| compound | symmetry | system | experimental value | method | remark | result |
|---|---|---|---|---|---|---|
| L12 Fe3Ga | - | -1% uniaxial strain along [110] | - | DFT (r2SCAN) | - | density 8.189 g/cm³; mean distance to the nearest neighbour 2.549 Å; shortest distance from Fe to its first shell of neighbours 2.549 Å; longest distance from Fe to its first shell of neighbours 2.579 Å; mean transverse strain 0.342 % |
| Ga2AlTe4 | No. 1 | - | - | DFT (PBEsol) | - | density 5.221 g/cm³; mean distance to the nearest neighbour 2.651 Å; lattice constant a 6.850 Å; lattice constant b 6.855 Å; lattice constant c 9.469 Å |
| NbSn2S6 | P-31m | - | - | r²SCAN+rVV10 | - | density 4.269 g/cm³; mean distance to the nearest neighbour 2.508 Å; lattice constant a 6.345 Å; lattice constant c 5.831 Å; mean distance from the Nb site to its 6 nearest neighbours 2.485 Å |
| zinc-blende GaSb | F-43m | -2.4% biaxial strain in the (001) plane | unstrained GaSb (F-43m): density 5.6137 g/cm³ (single crystal, 298 K) | DFT (r2SCAN) | - | density 5.673 g/cm³; mean distance to the nearest neighbour 2.632 Å; shortest distance from Ga to its first shell of neighbours 2.632 Å; longest distance from Ga to its first shell of neighbours 2.632 Å; strain normal to the (001) plane 2.023 % |
| Pt2NiCu5 | No. 12 | - | - | DFT (PBEsol) | - | density 12.76 g/cm³; mean distance to the nearest neighbour 2.524 Å; lattice constant a 5.295 Å; lattice constant b 8.598 Å; lattice constant c 5.048 Å; β of the conventional cell 119.8 ° |
| AlN | Fm-3m | -1.5% uniaxial strain along [001] | unstrained AlN (wurtzite, P63mc): density 3.26 g/cm³ (300 K) | hybrid DFT (HSE06) | - | density 4.184 g/cm³; mean distance to the nearest neighbour 1.985 Å; shortest distance from Al to its first shell of neighbours 1.985 Å; longest distance from Al to its first shell of neighbours 2.024 Å; mean transverse strain 0.431 % |
| GaIn2N3 | Imm2 | - | - | DFT (r2SCAN) | - | density 6.687 g/cm³; mean distance to the nearest neighbour 2.024 Å; lattice constant a 3.405 Å; lattice constant b 10.27 Å; lattice constant c 4.850 Å; mean distance from the In site to its 4 nearest neighbours 2.158 Å |
| Cu4CoSi2S7 | No. 5 | - | - | hybrid DFT (HSE06) | not the ground state | density 3.917 g/cm³; mean distance to the nearest neighbour 2.194 Å; lattice constant a 11.66 Å; lattice constant b 5.313 Å; lattice constant c 8.213 Å; β of the conventional cell 98.34 ° |
| IrCo5Ni | Cmcm | - | - | DFT (PBEsol) | - | density 11.81 g/cm³; mean distance to the nearest neighbour 2.450 Å; lattice constant a 3.531 Å; lattice constant b 24.49 Å; lattice constant c 3.548 Å |
| HNiSe2 | No. 31 | - | - | r²SCAN+rVV10 | - | density 5.371 g/cm³; mean distance to the nearest neighbour 1.918 Å; lattice constant a 3.476 Å; lattice constant c 5.077 Å; mean distance from the Se site to its first shell of neighbours 2.259 Å |
| CaHfN2 | No. 141 | - | - | DFT (r2SCAN) | - | density 7.960 g/cm³; mean distance to the nearest neighbour 2.214 Å; lattice constant a 4.654 Å; lattice constant c 9.499 Å; mean distance from the Ca site to its 6 nearest neighbours 2.416 Å |
| Mo2TaSe2Te4 | No. 156 | - | - | r²SCAN+rVV10 | - | density 7.594 g/cm³; mean distance to the nearest neighbour 2.682 Å; lattice constant a 3.511 Å; lattice constant c 21.32 Å; mean distance from the Ta site to its 6 nearest neighbours 2.611 Å |
| BaAg2SiTeS2Se | P1 | - | - | DFT (PBEsol) | - | density 5.446 g/cm³; mean distance to the nearest neighbour 2.424 Å; lattice constant a 6.257 Å; lattice constant b 6.341 Å; lattice constant c 6.400 Å; mean distance from the Si site to its 4 nearest neighbours 2.269 Å |
| Sr2Ni3ZnGa4 | P-4m2 | - | - | DFT (PBEsol) | - | density 6.498 g/cm³; mean distance to the nearest neighbour 2.604 Å; lattice constant a 4.237 Å; lattice constant c 9.904 Å; mean distance from the Ni site to its first shell of neighbours 2.453 Å |
| CdCrSi4O10 | P4/ncc | - | - | DFT (PBEsol) | - | density 3.565 g/cm³; mean distance to the nearest neighbour 1.681 Å; lattice constant a 7.329 Å; lattice constant c 15.15 Å; mean distance from the Cd site to its 4 nearest neighbours 2.283 Å |
| V4Mo3Rh | P4/mmm | - | - | DFT (r2SCAN) | - | density 8.691 g/cm³; mean distance to the nearest neighbour 2.628 Å; lattice constant a 3.052 Å; lattice constant c 12.19 Å; mean distance from the Rh site to its 14 nearest neighbours 2.824 Å |